Simulation summary

[ωB97M-V/C-PCM//B3LYP-D4] the aqueous cleavage of the Si-O bond of SiF-O at a corner of the cube Si8O12, whose other corners bear H (a cluster model of SiO2) by HF2⁻, 3 further explicit waters, etchant at 1 mol/L, an alternative to the lowest path found, associative path (remark: this method missed its lab check): Gibbs energy barrier at 25 °C (largest rise from the reactants or any minimum reached first) = 58.8 kJ/mol
[ωB97M-V/C-PCM//B3LYP-D4] silicon–silicon bond cleavage of SiF3–SiF3 by water in aqueous solution, modelling silicon, 3 further explicit waters, in pure water, associative path (remark: this method missed its lab check): Gibbs energy barrier at 25 °C (largest rise from the reactants or any minimum reached first) = 58.0 kJ/mol, log10 of the Eyring rate per bond in s⁻¹ (25 °C, in pure water) = 2.6
[LC-ωPBE-D3(BJ)/SMD//B3LYP-D4] the aqueous cleavage of the Si-O bond of Si(CH3)(OH)2-OSiH3 (a cluster model of a low-k organosilicate) by F⁻, 6 further explicit waters, etchant at 1 mol/L, associative path (remark: this method missed its lab check): Gibbs energy barrier at 25 °C (largest rise from the reactants or any minimum reached first) = 65.8 kJ/mol, log10 of the Eyring rate per bond in s⁻¹ (25 °C, 1 mol/L of etchant) = 1.3
[ωB97M-V/SMD//B3LYP-D4] In–O bond cleavage in In(OH)2(H2O)-OIn(OH)2(H2O) (a cluster model of In2O3) by HF together with H3O⁺ in aqueous solution, 3 further explicit waters, etchant at 1 mol/L, its parts already together, a path on which the metal first binds the new group (remark: this method missed its lab check; a structure keeps a stray imaginary mode; the metal has fewer neighbors than in many solids, so may react far more easily than its film; the metal may hold too few waters; ωB97M-V's barriers on metals are below measured ones; forms with a further bridge, which can be much lower, were left out): Gibbs energy barrier at 25 °C (largest rise from the reactants or any minimum reached first) = 51.1 kJ/mol, log10 of the Eyring rate per bond in s⁻¹ (25 °C, 1 mol/L of preassociated etchant) = 3.8
[ωB97M-V/SMD//B3LYP-D4] the aqueous cleavage of the Al-O bond of [Al(OH)3-OSi(OH)3]⁻ (a cluster model of a silicate of Al) by water, 3 further explicit waters, in pure water, hydrolysis (remark: this method missed its lab check; the metal has fewer neighbors than in many solids, so may react far more easily than its film; the metal may hold too few waters; ωB97M-V's barriers on metals are below measured ones; forms with a further bridge, which can be much lower, were left out): Gibbs energy barrier at 25 °C (largest rise from the reactants or any minimum reached first) = 55.2 kJ/mol, log10 of the Eyring rate per bond in s⁻¹ (25 °C, in pure water) = 3.1
[ωB97M-V/C-PCM//B3LYP-D4] wet-etch scission of the Si-N bond in the silicon-rich nitride cluster Si(SiH3)2(NH2)-NHSiH3 by HF, 3 further explicit waters, etchant at 1 mol/L, associative path (remark: this method missed its lab check; probably overstates the barrier, as another protonated group would leave first; a lower path may exist; ωB97M-V's Si-N barriers are far below those from measured etch rates): Gibbs energy barrier at 25 °C (largest rise from the reactants or any minimum reached first) = 68.9 kJ/mol, log10 of the Eyring rate per bond in s⁻¹ (25 °C, 1 mol/L of etchant) = 0.7
[PBE0-D3(BJ)/SMD//B3LYP-D4] Si nitride Si-N bond cleavage by HF2⁻ (Si(NH2)2(OH)-NHSiH3 cluster, aqueous phase), 2 further explicit waters, etchant at 1 mol/L, an alternative to the lowest path found, associative path (remark: this method missed its lab check; ωB97M-V's Si-N barriers are far below those from measured etch rates): Gibbs energy barrier at 25 °C (largest rise from the reactants or any minimum reached first) = 78.5 kJ/mol
[ωB97M-V/SMD//B3LYP-D4] NH3-mediated Si–N bond hydrolysis in Si(CH3)(OH)2–NHSiH3 (SiCN cluster model) in water, 3 further explicit waters, etchant at 1 mol/L, associative path (remark: this method missed its lab check; ωB97M-V's Si-N barriers are far below those from measured etch rates): Gibbs energy barrier at 25 °C (largest rise from the reactants or any minimum reached first) = 80.7 kJ/mol, log10 of the Eyring rate per bond in s⁻¹ (25 °C, 1 mol/L of etchant) = -1.3, log10 of the second-order Eyring rate constant per bond in L mol⁻¹ s⁻¹ (25 °C, dilute limit) = -1.3